DFT results

Compound & Symmetry & System & Functional & Remark & Result \\
\hline
rhombohedral Sb₂Te₃ & R3̄m, no. 166 & gold at the antimony position & r²SCAN+rVV10 & - & r_min(Au–Te), charge state q = -2 2.64 Å; Au off-site displacement, q = -2 1.24 Å \\
orthorhombic Hf0.5Zr0.5O2 between TiN(111) electrodes & - & O vacancy (1.4 Å outside the electrode's outer plane that the polarization points away from; nearest its centre are Ti at 2.0 Å, Hf at 2.1 Å and Ti at 2.2 Å) in a stack & PBEsol on r²SCAN geometries & atoms' shifts narrowly missed their lab check; one small model of the interface; the stack's own moments are left out & defect-induced initial-state ΔE_B(Ti 2p) for one atom at a distance of 2.0 Å from the defect center -0.24 eV; defect-induced initial-state ΔE_B(Hf 4f) for one atom at a distance of 2.1 Å from the defect center -0.13 eV; defect-induced initial-state ΔE_B(Ti 2p) for one atom at a distance of 2.2 Å from the defect center -0.26 eV; defect-induced initial-state ΔE_B(Ti 2p) for one atom at a distance of 2.4 Å from the defect center -0.15 eV; defect-induced initial-state ΔE_B(Hf 4f) for one atom at a distance of 2.5 Å from the defect center -0.26 eV; mean initial-state O 1s core-level shift (CLS) in binding energy due to the defect for 2 atoms at 2.7 Å from its centre 0.09 eV \\
InAl3P4 & P-43m & Hf on In's site, an ordered alloy & HSE06 & a further charge may be stable; this method missed its lab check & upper limit of the stable charge-state range 1 e; minimum stable charge state 0.00 e \\
amorphous InGaO_x (In/Ga = 3/1) & - & O atom (bonded to 4 In; 2.98 Å from the defect) at an O vacancy holding one H (charge +1; as H on metal; the missing O was bonded to 4 In; nearest metals In at 2.2 Å, In at 2.4 Å, In at 2.6 Å, In at 2.7 Å and Ga at 2.9 Å) & LAK on r²SCAN geometries & such values missed their lab check; a learned potential made the glass & ¹⁷O NMR quadrupolar coupling parameter C_Q 2.29 MHz \\
Al1 P1 & F4̄3m, no. 216 & interstitial zinc at the 30° Shockley partial with an phosphorus core, Burgers vector 1/6⟨112⟩, line along ⟨110⟩, glide plane (111), core structure: glide set, with its core atoms paired along the line, one defect per 15.5 Å of line & dielectric-dependent r²SCAN hybrid on r²SCAN geometries & the same calculation in r2SCAN missed its lab check in Si & dislocation binding energy with the Fermi level at the middle of the band gap, positive if attractive, defect charge +2 in the bulk and 0 at the dislocation core 2.10 eV \\
Mg-doped Σ9 (221)[11̄0] symmetric tilt grain boundary in fcc Ir & - & solute in place of Ir, solute density per area 4.51 nm⁻² & PBEsol + Landauer transport & the same calculation in r2SCAN missed its lab check on pure metals' clean boundaries; may not be converged & impurity-induced excess boundary resistance (resistance × area) 0.323 fΩ m²; specific resistance 0.933 fΩ m²; mean probability of electron backscattering at the interface 64.8 %; conductance per area from the Landauer formula 0.6948 ×10¹⁵ S/m² \\
gas-phase silylation Rh(Me-amd)(CO)2 + SiH4 → Rh(SiH3)(CO)2 + HMe-amd & - & HMe-amd: N,N'-dimethylacetamidine, Me-amd: N,N'-dimethylacetamidinate & PBE0-D3(BJ)//ωB97X-D3(BJ) & not checked against measurements & enthalpy of reaction at 298 K 69.0 kJ mol⁻¹ \\
slab of Ge(111) whose top-layer atoms are each capped with one H & - & etch step Cl2(g) → Cl (on a further Ge) + Cl (on a further Ge), with the surface's Ge-Ge and Ge-Ge parted, and Ge-H formed (the first reaction of Cl2 near the Ge-Ge back bond of (*Ge)2GeCl2; once the site has reacted with 1 HCl), 1.25 nm² supercell & HSE06-D3(BJ)//r²SCAN+rVV10 & not checked against measurements & binding energy of the reactant to the surface (negative if bound) -0.28 eV; product energy relative to the separated reactants -0.84 eV \\
Al1 N1 Ti2 & P6₃/mmc, no. 194 & gallium diffusion via vacancies, substituting for Al, as a complex with a vacant Al site & optB86b-vdW on r²SCAN geometries & the same calculation in r2SCAN missed its lab check; diffusion in real samples may be far faster & Q with thermal equilibrium vacancies (relative to bulk Al) 3.79 eV \\
a-InGaZnO (In:Ga:Zn = 1:4:1) & - & O atom (neighbours Ga at 1.86 Å (which has 4 O), Ga at 1.89 Å (5 O), In at 2.08 Å (4 O); 3.21 Å from the defect) at an O vacancy holding one H (charge 0; as H on metal; the missing O was bonded to 1 In and 2 Ga; nearest metals Ga at 1.7 Å, Ga at 2.1 Å, In at 3.0 Å, Ga at 3.2 Å and Ga at 3.3 Å) & HSE06 on r²SCAN geometries & a learned potential made the glass; it may ionize in a larger cell; this form is never the stable one in HSE06 & integrated s spin density within the atom's PAW sphere 0.006 electrons; p-orbital spin population in the atom's PAW sphere 0.047 electrons \\
amorphous GaZnO_x (Ga/Zn = 5/1) & - & Ga atom (neighbours O at 1.83, 1.87 and 1.89 Å; H at 1.56 Å; nearest metal Ga at 3.01 Å; 1.56 Å from the defect) at an O vacancy with one H 3.9 Å away (charge +1; as H on metal; the missing O was bonded to 3 Ga; the metals nearest to the vacant site are Ga at 1.8 Å, Ga at 2.1 Å, Ga at 2.4 Å, Ga at 2.9 Å and Ga at 3.2 Å) & r²SCAN ΔSCF & not checked against measurements; a learned potential made the glass; without the cell's charged background, about 0.2 eV higher per unit of positive charge & Ga 2p BE shift vs. mean Ga BE of the defect-free film 0.03 eV \\
the gas-phase abstraction Ru(CH2CHCH2)2(cod) + CH3 → Ru(cyclo[CH2CH2CHCHCH2CHCHCH])(CH2CHCH2)2 + CH4 & - & cod: 1,5-cyclooctadiene & transition-state theory with Eckart tunneling on ωB97M-V//ωB97X-D3(BJ) & not checked against measurements & log10 of the per-collision reaction probability at 100 °C in the high-pressure limit -8.2; log10 of the per-collision reaction probability at 200 °C in the high-pressure limit -7.4; log10 of the per-collision reaction probability at 300 °C in the high-pressure limit -6.8; log10 of the per-collision reaction probability at 400 °C in the high-pressure limit -6.4 \\
near-interface Zn_Al in an a-Al₂O₃/a-In₃GaZn₂O₈ stack & - & 5-coordinated site (all O) in amorphous In₃GaZn₂O₈, 0.3 Å away from interface 1 & TASK & one site in one model; involves a charge at which the stack's own anions bond to each other; not converged with the cell's size; the same calculation in HSE06 missed its lab check & effective U for charge state 0 0.38 eV \\
alpha-PdCl₂(110) & - & reaction Pd* + PEt3(g) → Pd(PEt3)* at a top Pd atom (originally bonded to 4 Cl), surface unit cell of 1.55 nm² & RPBE//r²SCAN+rVV10 & not checked against measurements & ligand uptake energy (negative = exothermic) -0.73 eV \\
H/Si(001)-(2×1) with rebonded SB-type steps & - & reaction SiH3(g) + H* → SiH4(g) (abstraction by a radical) at a surface Si atom that is rebonded to a step, surface cell area 4.73 nm² & transition-state theory on HSE06-D3(BJ)//r²SCAN+rVV10 with a ωB97M-V cluster correction & r2SCAN+rVV10 missed its lab check on barriers; a barrierless path may exist; the surface has already gained unpaired spins & log10[k(400 °C)/s⁻¹], starting from the adsorbed state 10.8; log10[k(600 °C)/s⁻¹], starting from the adsorbed state 11.8; log10[k(800 °C)/s⁻¹], starting from the adsorbed state 12.4 \\
Al3 Ru2 & I4/mmm, no. 139 & vacancy-mediated aluminum self-diffusion, self-diffusion, X-rich limits taken at the pure elements or where vacancies form spontaneously, without other compounds of the system & PBEsol on r²SCAN geometries & the same calculation in r2SCAN missed its lab check; an upper bound; diffusion in real samples may be far faster & activation energy for diffusion including vacancy formation in the ruthenium-rich limit 2.84 eV; activation energy for diffusion including vacancy formation in the aluminum-rich limit 3.96 eV \\
β-Ga₂O₃ & - & complex formed by tin at the gallium position and carbon at the oxygen position, charge 0, spin 1/2, on the Ga site with 6 O at a mean 2.00 Å and the O site with 3 Ga at a mean 1.87 Å, about Cs symmetry, nucleus: C with 2 Ga at 1.87 Å and 1 Sn at 2.01 Å, part of the defect and with the most spin & r²SCAN on HSE06 geometries & this charge is never the stable one; in a test radical the isotropic part was over 25% off the all-electron value & ¹³C isotropic hyperfine parameter a_iso 156 MHz; dipolar ¹³C hyperfine coupling constant T (A∥ = a_iso + 2T) 72.2 MHz \\
bare Ru(0001) & - & band of the skeletal bend at C bonded to two C and O (mixed with the rock of CH3 bonded to C; the 2nd highest in wavenumber of 4 such; 2 modes per cell) at the reacting site after the step Cu(acac)2 → Cu(acac)* + acac*, 1.0 nm² cell & r²SCAN+rVV10 & such values missed their lab check in r2SCAN+rVV10; the product may have lower forms & intensity-weighted ⟨ν̃_harm⟩ 508 cm⁻¹; harmonic frequency with H replaced by D 467 cm⁻¹ \\
Al3 Cu2 & P3̄m1, no. 164 & unsupported nanowire of diameter 0.48 nm with its axis along [101̄0], made, periodic Al₅Cu₄ cell of 9 atoms, current parallel to the wire, at 300 K & r2SCAN & not checked against measurements; partly reconstructed from the ideal cut & conductance in the ballistic limit (Fermi energy shifted by -0.2 eV) 2.23 G₀; conductance in the ballistic limit (Fermi energy shifted by -0.1 eV) 1.97 G₀; conductance in the ballistic limit (Fermi energy shifted by +0.1 eV) 2.01 G₀; conductance in the ballistic limit (Fermi energy shifted by +0.2 eV) 2.28 G₀ \\
initially bare amorphous HfO2, then modified (added HBr: 10.0 per nm²) & - & recoil ejection of H3O from the surface, kick along the outward normal to the group H3O as a whole, which has no covalent bonds to the surface and whose O lies 1.36 Å below the highest atom, 1.19 nm² cell at 0 K, one trajectory after a recoil of 6.074 eV & r²SCAN molecular dynamics & a learned potential made the glass & outward z-displacement of H₃O at time 6.65 fs 0.52 Å; outward z-displacement of H₃O at time 13.52 fs 1.04 Å; outward z-displacement of H₃O at time 20.25 fs 1.54 Å; outward z-displacement of H₃O at time 26.98 fs 2.02 Å; outward z-displacement of H₃O at time 34.29 fs 2.53 Å; outward z-displacement of H₃O at time 41.39 fs 3.00 Å \\
bare AlN(10-10) & - & ordered monolayer of the carboxylic acid C7H5F9O2 (R-COOH → RCOO* + H*, R = 1H,1H,2H,2H-perfluorohexyl, H* on a surface anion), 2.16 molecules per nm², 1 per cell & rev-vdW-DF2 & this kind of calculation missed its lab check & z_max(molecules) − z_max(uncoated surface), excluding H atoms 5.8 Å \\
BCl₃ adsorbed on Cu(100) with 0.5 ML Cl in fourfold hollow sites, c(2×2) & - & molecularly adsorbed at 0.99 per nm² & vdW-DF2 & not checked against measurements & ΔE_ads (negative means binding) -0.32 eV \\
HfZrO4 & Pc & Co on Hf's site, polar orthorhombic phase, Hf and Zr in alternate (001) planes, charge -1, spin 2, about C1 symmetry, nucleus: Zr with 7 O at 2.00 to 2.29 Å, 3.54 Å from the atom with the most spin & r²SCAN on HSE06 geometries & hardly checked against measurements for such a metal; the isotropic part is numerically unsure by about 3 MHz; the isotropic part lacks core polarization; in a test radical the isotropic part was over 25% off the all-electron value & a_iso(⁹¹Zr) -2.09 MHz \\
dissociation of adsorbed CHN(CH)CH₂CH₂N into adsorbed CHN(CH)CH₂CHN and H on the Co/Si-terminated CoSi₂(110) surface & - & - & RPBE//rev-vdW-DF2 & not checked against measurements & reaction energy with each species adsorbed separately 1.10 eV \\
TiTaN2 & I41/amd & Sn on Ta's site, an ordered alloy & r2SCAN & not checked against measurements & heat of solution of tin (references: bulk Sn and bulk Ta) 4.74 eV \\
Ta2N & P-31m & Sc migration by the vacancy mechanism, on Ta's site, paired with a vacancy of Ta & PBEsol on r²SCAN geometries & the same calculation in r2SCAN missed its lab check & E_a for diffusion at constant c_v 3.76 eV \\
ScAl7N8 & Cm & interstitial Mn, an ordered alloy & DD-RSH-CAM & a lower state may be missing; this method missed its lab check on levels & 0–0 transition energy for electron capture starting from charge state +3 4.31 eV; Franck-Condon shift d_FC for capture of an electron by a center of charge +3 0.63 eV; mean phonon energy E_ph for capture of an electron by the +3 charge state 119 meV; classical barrier for electron capture by multiphonon emission at a center of charge +3 5.34 eV; PL peak position for radiative electron capture by the +3 charge state 3.68 eV; luminescence band width at 300 K for capture of an electron by the defect with charge +3 0.65 eV \\
the reaction Hf(CH3O)(MeCp)(CH3)* → Hf(CH3O)(MeCp)* + CH3* on Si-terminated HfSi(210) (axes b < c < a) & - & - & harmonic transition-state theory on r²SCAN+rVV10//rev-vdW-DF2 & the same calculation in rev-vdW-DF2 missed its lab check on barriers & log10(k_1/s⁻¹), forward step, T = 200 °C 2.2; log10(k_1/s⁻¹), forward step, T = 300 °C 4.1; log10(k_1/s⁻¹), forward step, T = 400 °C 5.4; log10 of the backward rate constant in site⁻¹ s⁻¹ at 300 °C and unit coverages 9.4 \\
rutile SnO₂ & - & complex formed by tantalum at the tin position and aluminum at the tin position, charge +1, spin 1/2, about Cs symmetry, nucleus: Al with 6 O at 1.91 to 2.11 Å, part of the defect, 2.03 Å from the atom with the most spin & HSE06 & the isotropic part lacks core polarization & a_iso(²⁷Al) -16.8 MHz; b(²⁷Al) = (A_∥ − A_iso)/2 0.97 MHz \\
α-As₂Te₃ & C2/m, no. 12 & barium at the arsenic position, 4i lattice site bonded to 3 Te, mean bond length 2.67 Å, formation energies referenced to the elements in their standard phases & rev-vdW-DF2 with HSE06 band edges & a lower state may be missing; not checked against measurements & ΔH_f (E_F = E_VBM + E_g/2) -2.67 eV; ground-state defect charge for E_F − E_V = E_g/2 -1 e \\
first intermediate in the aqueous cleavage of the Ge-O bond of Ge(OH)F2-OSiH3 (a cluster model of SiGe's oxide) by HF2⁻ & - & 3 further explicit waters, etchant at 1 mol/L, associative path; at this point: adduct & ωB97M-V/SMD//B3LYP-D4 & - & WBI(Ge–O_leaving) 0.67; intrinsic atomic orbital (IAO) charge on the Ge center 1.85 e; partial charge on the leaving oxygen from intrinsic atomic orbital analysis -0.97 e \\
ZrSSe (S-Zr-Se from the top) on HfSe₂ halfway between AbC AcB and AbC BaC stacking & - & stacking listed bottom to top, anions in uppercase, layers strained to a common in-plane lattice constant & rev-vdW-DF2 & not checked against measurements & dipole potential step (upper vacuum relative to lower vacuum) 6.2 mV \\